Crystal & Space group & Case & Theory & Remark & Result \\
\hline
clean Ru(0001) & - & reaction HfCp(NMe2)3 → C11H22HfN3* + H* (by C-H scission; HfCp(NMe2)3 = (cyclopentadienyl)tris(dimethylamido)hafnium) at a full inhibitor layer of benzotriazole (bound by benzotriazole → C6H5N3*; 1.9 per nm²), less one molecule per cell,, 1.57 nm² cell & r2SCAN+rVV10 & not checked against measurements; a spectator ligand has slipped on or left its metal & saddle-point energy relative to the isolated reactants -1.26 eV; surface reaction barrier starting from the adsorbed state 0.47 eV; ΔE$_{TS}$, inhibited minus uninhibited surface, each at its best site 1.80 eV \\
4H-silicon carbide & - & N-vacancy pair (N$_\text{Si}$–V$_\text{Si}$), in the lowest form on its migration path & PBEsol & the supercell may bias an open shell's anisotropy; not checked against measurements & lowest eigenvalue of the elastic dipole tensor in charge state -2, with the Fermi level at the VBM (positive for lattice expansion) -21.7 eV; P$_{2}$ (principal elastic dipole components ordered P$_{1}$ ≤ P$_{2}$ ≤ P$_{3}$, positive = expansive), q = -2, E$_{F}$ = E$_{VBM}$ -9.6 eV; largest elastic dipole eigenvalue at charge -2, Fermi energy at the valence-band maximum (positive if the lattice expands) -7.5 eV \\
amorphous In-Ga-Zn oxide (In:Ga:Zn = 5:1:3) & - & In atom (neighbours O at 2.15, 2.16, 2.16, 2.19 and 2.29 Å; nearest metal In at 3.13 Å; 2.47 Å from the defect) at an O vacancy (charge +1; the missing O was bonded to 2 In, 1 Ga and 1 Zn; nearest metals Ga at 2.1 Å, In at 2.2 Å, In at 2.5 Å, Zn at 2.5 Å and In at 3.5 Å) & r2SCAN & not checked against measurements; a learned potential made the glass; the structure isn't a minimum in HSE06; it may ionize in a larger cell; this method's Ga and In couplings were 30 to 70% too small in two measured radicals; the isotropic part lacks core polarization; this form is never the stable one in HSE06 & isotropic hyperfine constant A$_{iso}$ of ¹¹⁵In 747 MHz; smallest-magnitude eigenvalue of the In-115 hyperfine matrix 728 MHz; intermediate-magnitude principal value of the ¹¹⁵In hyperfine tensor 729 MHz; ¹¹⁵In HFCC (largest-magnitude principal component) 783 MHz \\
the reaction Al(N(CH3)2)2I* → Al(N(CH3)2)I* + N(CH3)2* on Al-terminated Al3Ta(110) & - & - & r2SCAN+rVV10//rev-vdW-DF2 & this method puts whole depositions too far uphill & ΔE$_{rxn}$ (species adsorbed separately) 0.39 eV \\
self-trapped holes (a peroxide at charge +2) in amorphous Ga-Zn oxide (Ga:Zn = 2:1) & - & on atoms within a few Å of an O site at the top of the valence band, originally bonded to Ga at 1.82 Å, Zn at 1.90 Å, Zn at 1.94 Å & DD-PBE0 & a learned potential made the glass; not checked against measurements, and a related check on crystals missed; a single hole may be bound too weakly; one site in one model; a lower form of another sort isn't counted & effective correlation energy U_eff -1.42 eV \\
H-covered Si(001)-2×1, with one Sb atom as the first atom's partner in its dimer & - & reaction H* + H* → H2(g) (recombinative desorption) at neighbouring atoms of two dimers in one row (Si-H and Si-H), no H on Sb, 2.36 nm² cell & rev-vdW-DF2//r2SCAN+rVV10 & r2SCAN+rVV10 missed its lab check on barriers & E$_{act}$ 2.10 eV; E$_{a}$,rev (from adsorbed products) -0.07 eV; overall energy barrier including desorption (largest rise from any state to a later one) 2.25 eV \\
otherwise H-covered GaN(0001), with one Al atom in the nearest like top site that isn't bonded to the site & - & reaction NH3(g) + CH3* → NH2* + CH4(g) (exchange with a surface group; the molecule's H atom bonds to the surface group's C atom, and the rest of the molecule stays on the surface) at a surface Ga atom, H on three top atoms in four, a neighbouring Ga bears H, 1.05 nm² cell & r2SCAN+rVV10 & not checked against measurements & barrier height referenced to the adsorbed state 1.53 eV; energy of the transition state above the separated reactants -0.50 eV; E$_{a}$,rev (from adsorbed products) 0.20 eV \\
Pnma Rh2Si(010) roughened by a half-monolayer strip of its own atoms between two straight steps & - & steps about 14.7 Å apart, 161 Å² surface cell & PBEsol + Boltzmann transport & the same calculation in r2SCAN missed its lab check on pure metals & degree of diffuse electron scattering, 1 - p (0 when purely specular) 0.741; Δρ·d per surface, thick-film limit, averaged over current directions 16.84 μΩ cm nm; single-surface contribution to Δρ·d in a thick film with [100] current parallel to the steps 21.85 μΩ cm nm; excess resistivity–thickness product per surface in the thick-film limit, with current along [001] normal to the step edges 11.76 μΩ cm nm \\
ZrSi2 & Cmcm & (021) surface, outer planes as cut: Si/Si/Zr/Zr at depths of 0.0/0.4/1.0/1.3 Å, axes: 3.7 × 14.8 × 3.7 Å & rev-vdW-DF2 & not checked against measurements & surface energy σ 1.62 J/m2 \\
the aqueous cleavage of the Hf-O bond of Hf(OH)3-OZr(OH)3 (a cluster model of doped or mixed HfO2) by HCl & - & 3 further explicit waters, etchant at 1 mol/L, its parts already together, a path on which the metal first binds the new group & PBE0-D3(BJ)/SMD//B3LYP-D4 & this method missed its lab check; the change with temperature is unreliable; the metal has fewer neighbors than in many solids, so may react far more easily than its film; the metal may hold too few waters; ωB97M-V's barriers on metals are below measured ones; forms with a further bridge, which can be much lower, were left out & log10(k$_{Eyring}$/s⁻¹) per bond at 80 °C with 1 mol/L pre-associated etchant 3.4 \\
amorphous In-Ga-Zn oxide (In:Ga:Zn = 2:1:1) & - & O atom (of a hydroxyl; neighbours In at 2.07 Å (which has 5 O), Zn at 2.15 Å (4 O); H at 0.976 Å; 0.98 Å from the defect) at an O vacancy holding two H (charge +2; as one H on metal and a hydroxyl; the missing O was bonded to 2 In and 2 Zn; nearest metals Zn at 1.9 Å, In at 2.2 Å, In at 2.2 Å, Zn at 2.6 Å and Zn at 3.5 Å) & r2SCAN & not checked against measurements; a learned potential made the glass; without the cell's charged background, about 0.2 eV higher per unit of positive charge; with the core hole its sign may differ & initial-state oxygen 1s core-electron binding energy minus its mean value in the film without defects 0.60 eV; initial-state ΔBE(O 1s) vs. the same atom without the defect 0.71 eV \\
amorphous In-Ga-Zn-O (In:Ga:Zn = 4:1:1) & - & Ga atom (bonded to 5 O; 3.94 Å from the defect) at an O vacancy holding one H (charge +1; as H on metal; the missing O was bonded to 2 In and 2 Ga; nearest metals Ga at 1.8 Å, Ga at 2.0 Å, In at 2.3 Å, In at 2.4 Å and Ga at 3.4 Å) & HSE06 on r2SCAN geometries & such values missed their lab check; a learned potential made the glass & quadrupole interaction constant C_Q of the ⁷¹Ga nucleus 19.3 MHz \\
InP (F-43m) with a substitutional germanium concentration of 1.2×10²¹ cm⁻³ (6.25% of the phosphorus sublattice) & - & periodic array of neutral dopants, at the undoped r2SCAN+rVV10 lattice, no spin-orbit coupling & r2SCAN & the same calculation in HSE06 missed its lab check; the mass is rough, as the band is strongly mixed & hole optical mass 0.521 m₀; unscreened Drude plasma energy 1.80 eV \\
Cu (copper) & Fm-3m, no. 225 & substitutional Mg-F pair (both on Cu sites), 108-site supercell, 4.04 Å apart, on lattice sites 3.57 Å apart, sharing no host neighbours & PBEsol on rescaled r2SCAN geometries & the same calculation in r2SCAN missed its lab check on indium's pairs in Cu and Ag & E$_{b}$ (positive if bound) -0.057 eV \\
transfer of one hydrogen atom from C$_{2}$H$_{5}$* to the surface, leaving C$_{2}$H$_{4}$*, on NiAl(110) (Al/Ni-terminated, 4.3 preadsorbed CN/nm²) & - & 0.94 nm² cell & RPBE//rev-vdW-DF2 & the search may have missed a lower arrangement of the layer & E$_{TS}$ − E$_{IS}$, with the adsorbed reactant as initial state 0.85 eV; reverse reaction barrier with respect to separately adsorbed products 0.51 eV; difference in gas-referenced transition-state energy between the covered and clean surfaces (covered − clean) -0.10 eV \\
gaseous ZnH(OiPr) & - & name: hydrido(isopropoxo)zinc & r2SCAN-D4//ωB97X-D3(BJ) & not checked against measurements & vertical IP 9.22 eV; IE_ad 8.84 eV \\
ZnTe (zinc telluride) & - & Cd substitutional on Zn, neutral, 1e20 defects/cm³ & HSE06 (partly with r2SCAN force constants) + T-matrix and Boltzmann transport & the same calculation in r2SCAN missed its lab check; a lower structure may have been missed; this charge state may not be the stable one & average phonon-defect relaxation rate 1/τ at 0.5 THz, force-constant change only 0.013 ns⁻¹; average phonon-defect relaxation rate 1/τ at 1 THz, force-constant change only 0.55 ns⁻¹; average phonon-defect relaxation rate 1/τ at 1.5 THz, force-constant change only 17 ns⁻¹; average phonon-defect relaxation rate 1/τ at 2 THz, force-constant change only 8.5 ns⁻¹ \\
process Si$_{2}$H$_{3}$(g) + e⁻ → SiHSiH(g) + H⁺(g) + 2e⁻ & - & parent molecule: disilenyl radical & PBE0-D3(BJ)//ωB97X-D3(BJ) & not checked against measurements & thermochemical threshold at 0 K 15.78 eV \\
the gas-phase reaction HfCp2Cl2 + Si(OH)2(OSiH3)2 → Hf(OSi(OH)(OSiH3)2)CpCl2 + CpH & - & second reactant: a molecular model of a geminal silanol; surface modeled: silica & ωB97X-D3(BJ) & - & ΔS$_{rxn}$ at 298 K and 1 bar -1.0 J/(mol K); zero-point vibrational energy contribution to the heat of reaction -4.6 kJ/mol \\
antipolar orthorhombic (Pbca) ZrO2 with Ce on 6.25% of the cation sites & - & clamped to the polar phase's (001) plane at +1% biaxial strain, in its own lowest orientation, one quasi-random Zr30Ce2O64 cell & PBEsol & not checked against measurements & pseudocubic lattice parameter, shortest axis 5.011 angstrom; intermediate axis length of the pseudocubic unit cell 5.128 angstrom; maximum pseudocubic lattice parameter 5.326 angstrom \\
bare TiN(100) & - & phenylphosphonic acid adsorbed, 1.16 nm² cell, gas at 10 Pa & transition-state theory on r2SCAN+rVV10 & not checked against measurements & log₁₀ of the equilibrium fractional surface coverage of the undissociated molecule at 250 °C, reactions excluded 0.0 \\
cleavage of the Si–O bond by aqueous H$_{2}$PO$_{4}$⁻ in the Si(OH)F$_{2}$-OSiH$_{3}$ cluster model of SiO$_{2}$ & - & 3 further explicit waters, etchant at 1 mol/L, associative path & ωB97M-V/C-PCM//B3LYP-D4 & this method missed its lab check & maximum Gibbs energy rise from the reactants or any minimum to a later transition state at 25 °C 35.2 kJ/mol; log10 of the Eyring rate constant per bond (s⁻¹) at 25 °C and 1 M etchant 6.6 \\
SrTiO$_{3}$ (strontium titanate) & Pm-3m, no. 221 & mode I cleavage on (100), cubic perovskite structure, cut between atomic planes 1.95 Å apart, with Sr and O outermost on one side and Ti and O on the other & r2SCAN & in r2SCAN the structure is unstable, or nearly so, even before it's strained & cohesive stress at a rigid separation of 1.4 Å 8.70 GPa; cohesive stress at a rigid separation of 1.9 Å 4.40 GPa; cohesive stress at a rigid separation of 2.6 Å 1.67 GPa; cohesive stress at a rigid separation of 3.6 Å 0.38 GPa \\
reactant complex of the gas-phase abstraction Ru(Me-amd)2(CO)2 + H → Ru(CH3NC(CH3)NCH2)(Me-amd)(CO)2 + H2 & - & doublet; Me-amd: N,N'-dimethylacetamidinate & ωB97M-V//ωB97X-D3(BJ) & not checked against measurements & enthalpy at 298 K with respect to the infinitely separated reactants 0.5 kJ/mol \\
the gas-phase reaction EtCpH → cyclo[C(CH2)CH2CHCHCH] + CH3 & - & EtCpH: 1-ethylcyclopentadiene & a collision-limit estimate on ωB97M-V//PBE0-D3(BJ) with Lindemann falloff & not checked against measurements & lg(k$_{upper}$ / s⁻¹) at 300 °C, 100 Pa of N$_{2}$ -7.9 \\
a-InZnO (In:Zn = 1:5) & - & Zn atom (bonded to 5 O; 2.34 Å from the defect) at interstitial H (charge -1; as a hydroxyl; nearest metals Zn at 2.3 Å, Zn at 2.3 Å, Zn at 2.6 Å, Zn at 2.7 Å and Zn at 2.9 Å) & r2SCAN & such values missed their lab check; a learned potential made the glass; it may ionize in a larger cell; metals trap two of the electrons, and in HSE06 such forms are almost never as stable as charge +1 & C_Q (e²qQ/h) of ⁶⁷Zn 19.0 MHz; electric-field-gradient (EFG) asymmetry η 0.56 \\
nitrogen substituting for oxygen in amorphous InGaZnO$_{4}$ generated with a cooling rate of 270 K/ps & - & at an O site originally bonded to Ga at 1.82 Å, In at 2.13 Å, In at 2.18 Å & HSE06 (relaxed in HSE06) & a learned potential made the glass; not checked against measurements, and a related check on crystals missed; one site in one model & O vacancy filling energy relative to ½N$_{2}$ (q = +2 empty, q = -1 filled, E$_{F}$ at the CBM, negative if exothermic) 0.50 eV \\
adsorbed GeH$_{4}$ on β-Ga$_{2}$O$_{3}$(010) after fluorination to 2.9 terminal plus 8.7 bridging F per nm² & - & coverage 0.73 per nm², intact & r2SCAN+rVV10 & not checked against measurements; the surface is metastable, as it has a lower form & adsorbate binding energy E$_{b}$ (more negative = stronger binding) -0.66 eV \\
free pair of neutral phosphorus and tellurium atoms & - & lowest electronic state found, relative to the separate atoms & scalar-relativistic CCSD(T) & not checked against measurements & energy relative to the separated atoms at R = 1 Å 134.7 eV; energy relative to the separated atoms at R = 1.1 Å 91.25 eV; energy relative to the separated atoms at R = 1.2 Å 62.10 eV; energy relative to the separated atoms at R = 1.3 Å 41.63 eV; energy relative to the separated atoms at R = 1.4 Å 27.00 eV; energy relative to the separated atoms at R = 1.5 Å 16.62 eV \\
a free-standing (10-10) film of 6 cation layers cut from wurtzite (P63mc) AlN & - & 2×1 cell, with 4 H2O taken up on each face per 31 Å² cell & PBEsol on r2SCAN+rVV10 geometries & the same calculation in r2SCAN+rVV10 missed its lab check & surface energy σ (mean of both faces, relative to the crystal and free H2O at 0 K) -2.35 J/m2; binding energy per adsorbed H$_{2}$O relative to the pristine film (negative for favorable binding) -2.262 eV \\
KCu$_{2}$Se$_{2}$ & I4/mmm, no. 139 & r2SCAN structure & r2SCAN+SOC & - & areal ballistic conductance for transport normal to the (001) plane 0.113 ×10¹⁵ S/m²; areal ballistic conductance for transport normal to the (100) plane 0.374 ×10¹⁵ S/m²; areal ballistic conductance for transport normal to the (110) plane 0.370 ×10¹⁵ S/m²; areal ballistic conductance for transport normal to the (101) plane 0.364 ×10¹⁵ S/m²; areal ballistic conductance for transport normal to the (111) plane 0.364 ×10¹⁵ S/m² \\
amorphous In-Ga-Zn-O (In:Ga:Zn = 1:2:1) & - & O atom (bonded to 2 Ga and 1 Zn at 1.79 to 1.96 Å), defect-free, quenched sample 4 & LAK on r2SCAN geometries & such values missed their lab check; a learned potential made the glass & ¹⁷O quadrupolar coupling constant C_Q 4.47 MHz \\